Calculated properties

AuCu2GeTe4 (Aem2) | SevenNet-0 (machine-learned potential) | heat of formation -0.14 eV atom⁻¹
Na2SeCl2Br4 (I4/m) | MACE-MPA-0+D3(BJ) (machine-learned potential) | heat of formation -1.09 eV atom⁻¹
PuPt2 (Fd-3m) | PBEsol | heat of formation -0.93 eV atom⁻¹ [measured: formation enthalpy = -190 kJ/mol (298 K, Knudsen effusion mass spectrometry)]
ZrScCu (P4/nmm) | r2SCAN | heat of formation -0.13 eV atom⁻¹
Zr2TiCo3Cu6 (Cmcm) | SevenNet-l3i5 (machine-learned potential) | heat of formation -0.16 eV atom⁻¹
MgZn4S4Te (Imm2) | HSE06 | heat of formation -0.93 eV atom⁻¹
Ge2STe (Pmc21) | PBEsol | heat of formation -0.12 eV atom⁻¹
PbZn3S2Se2 (Pmm2) | PET-MAD-S 1.6 (machine-learned potential) | heat of formation -0.76 eV atom⁻¹
Pb2SnHg2Se5 (I4mm) | PBEsol | heat of formation -0.32 eV atom⁻¹
Hg3MgSTe3 (R3m) | LDA | heat of formation -0.33 eV atom⁻¹
NaPdAu3C6N6 (P312) | vdW-DF2 (remark: doubtful: it includes the strain energy of another functional's geometry) | heat of formation 0.12 eV atom⁻¹
La6As3PSe2 (C2/m) | AM05 (remark: doubtful: it includes the strain energy of another functional's geometry) | heat of formation -1.72 eV atom⁻¹
RuPb2 (P4/mmm) | HSE06 (remark: doubtful: it includes the strain energy of another functional's geometry) | heat of formation 0.21 eV atom⁻¹
Pt3Au2Ga2 (R-3m) | HSE06 | heat of formation -0.44 eV atom⁻¹
Cu2ZnSnSe4 (Pmn21) | BEEF-vdW (remark: doubtful: it includes the strain energy of another functional's geometry) | heat of formation -0.37 eV atom⁻¹ [measured: Cu2ZnSnSe4 (I-4): formation enthalpy = -391.91 kJ/mol (298 K, calorimetry from elements)]
ScRhCoSi2 (F222) | PBEsol (remark: doubtful: it relaxed to a cell whose proportions differ from the given one's by over 8%) | heat of formation -0.95 eV atom⁻¹
ScAg5 (C2/m) | PBEsol | heat of formation -0.13 eV atom⁻¹
GeGa2S4 (I-4m2) | PET-OMAD-S (machine-learned potential) | heat of formation -0.40 eV atom⁻¹
PtPdAgIn (Pmmm) | optPBE-vdW | heat of formation -0.33 eV atom⁻¹
C4H5N3Se5 (P-1) | r2SCAN+D3(BJ) | heat of formation 0.18 eV atom⁻¹
MnRh5Cu2 (I4/mmm) | PBEsol | heat of formation -0.01 eV atom⁻¹
SnSiO3 (Cmcm) | SevenNet-l3i5 (machine-learned potential) | heat of formation -1.88 eV atom⁻¹
TiNb3S8 (P-3m1) | HSE06+D3(BJ) (remark: doubtful: it includes the strain energy of another functional's geometry) | heat of formation -1.28 eV atom⁻¹
Zr3PtGa5 (P-62m) | SCAN+rVV10 | heat of formation -0.83 eV atom⁻¹